DFT results

According to r²SCAN, Sc₃SnB in Pm3̄m, cubic has a root-mean-square Fermi velocity of 2.67 10⁵ m/s.